Simulation summary

compound & space group & method & remark & reciprocal of the direction-averaged inverse hole effective mass [m0] \\
\hline
KNa3O2 & Imma & r2SCAN+D3(BJ) & doubtful & 5.196 \\
HfZrS3Se & C2/m & r2SCAN+D3(BJ) & - & 0.763 \\